| Formula | Symmetry | System | Method | Result |
|---|---|---|---|---|
| SrIrZn2 | R-3m | - | r2SCAN | cell length a 4.324 angstrom; lattice constant c 15.97 angstrom; ρ 7.907 g/cm3; mean nearest-neighbor separation 2.691 angstrom; shortest interatomic distance d_min 2.542 angstrom |
| MgLa2Ir3Ge4 | C222, orthorhombic | - | r2SCAN | cell length a 6.117 angstrom; cell parameter along the b axis 6.127 angstrom; lattice constant c 10.38 angstrom |
| orthorhombic PtSi | Pnma | Pd substituting for Pt, 6.25% Pd | PBEsol | cell length a 5.576 angstrom; cell parameter along the b axis 3.600 angstrom; lattice constant c 5.926 angstrom; mean distance between the dopant and its 10 nearest neighbours 2.656 angstrom; relative variation of the volume per atom -0.138 % |
| BaYCo4P4 | P4/mmm | - | PBEsol | cell length a 3.715 angstrom; lattice constant c 10.96 angstrom; ρ 6.432 g/cm3; mean nearest-neighbor separation 2.375 angstrom; shortest interatomic distance d_min 2.200 angstrom |
| Ta3Nb2TiC6 | P-1, triclinic | - | r2SCAN | cell length a 3.150 angstrom; cell parameter along the b axis 5.446 angstrom; lattice constant c 8.321 angstrom |
| BaVS3 | - | (110)-oriented film, around 11 Å in thickness | PBEsol | cell length a 5.494 angstrom; cell parameter along the b axis 6.620 angstrom; mean nearest-neighbor separation 2.424 angstrom; out-of-plane distance between the outermost atoms 9.640 angstrom |
| B11 TiAu | P4/nmm | Rh substituting for Au, 1 in 16 | r2SCAN | cell length a 3.322 angstrom; lattice constant c 6.072 angstrom; mean distance between the dopant and its 14 nearest neighbours 2.962 angstrom; relative variation of the volume per atom -0.471 % |
| monoclinic wolframite ScNbO4 | - | Se substitutional on O (next to 1 Nb and 2 Sc), 1 of 16 replaced | PBEsol | cell length a 4.976 angstrom; cell parameter along the b axis 5.845 angstrom; lattice constant c 5.135 angstrom; mean distance between the dopant and its 3 nearest neighbours 2.544 angstrom; relative variation of the volume per atom 7.506 % |